Calculated properties

| crystal | space group | system | experiment | method | result |
|---|---|---|---|---|---|
| Cu2InAlO4 | #12 | - | - | DFT (PBEsol) | wavenumber of the lowest-lying optical phonon at the Brillouin zone centre (negative if imaginary) 104.4 cm^-1 |
| SiC | #194 | (10-10) surface plane, 9.9 Å thick film | SiC (phase not stated): mean surface energy 2.8 J/m² (ceramic) | non-SCC DFTB (tight binding) | γ_surf 1.44 J/m^2 |